Formula & Space group & System & Method & Remark & Maximum phonon energy [meV] \\
\hline
antifluorite Mg$_2$Si & - & n-type carriers & PBEsol on HSE06 bands & The power factor isn't converged with the carriers' mesh of wavevectors & 43 \\
lanthanum magnesium silicide (LaMgSi$_2$) & I4$_1$/amd & - & r²SCAN & - & 56 \\
La$_8$GeAs$_3$Se$_4$ & R$\bar{3}$m & - & r²SCAN & - & 22 \\
CaCu5-type SrCu$_5$ & P6/mmm & - & r²SCAN & - & 31 \\
barium antimonide (Ba$_2$Sb) & I4/mmm & - & PBEsol+SOC & - & 14 \\
barium aluminum germanide (BaAl$_2$Ge$_2$) & I4/mmm & - & r²SCAN & - & 44 \\
intermetallic Y$_3$NiPt$_2$Zn$_3$ & P$\bar{6}$2m & - & PBEsol+SOC & - & 26 \\
Lu4Ir7Ge6 & Im-3m & - & r²SCAN & - & 32 \\
copper silicide (CuSi) & Immm & - & r²SCAN & - & 52 \\
skutterudite NiP$_3$ & - & - & r²SCAN & - & 55 \\
C15 YbPt$_2$ & - & - & PBEsol+SOC & - & 30 \\
Sr2ZnSn3 & P63/mmc & - & PBEsol+SOC & - & 24 \\
YCuSi & P63/mmc & - & r²SCAN & - & 45 \\
lanthanum indium germanide (La$_2$InGe$_2$) & P4/mbm & - & r²SCAN & - & 27 \\
yttrium hafnium nitride (YHf$_2$N$_3$) & P$\bar{3}$m1 & - & PBEsol+SOC & - & 67 \\
chalcopyrite CuBSe$_2$ & I$\bar{4}$2d & hole transport & PBEsol on HSE06 bands+SOC & - & 76 \\